Simulation summary

Formula & Symmetry & Theory & Result \\
\hline
MnPdBr6 & C2/m & r2SCAN + SOC & orbital moments (spins along [0.47 0 1], Mn) 0.019 μB; orbital moments (spins along b, Mn) 0.020 μB \\
tetragonal Co3Mn4Cr & P4/mmm & r2SCAN + SOC & orbital moments (spins along c, Cr) -0.012 μB; orbital moments (spins along a, Cr) -0.011 μB \\